Task: estimate the SCAN result for a sheet of ordered Al0.5Ga0.5Te (remark: doubtful: it includes the strain energy of another functional's geometry).
Answer: enthalpy of mixing from the two-dimensional end members AlTe and GaTe of the same structure type -19.74 meV atom⁻¹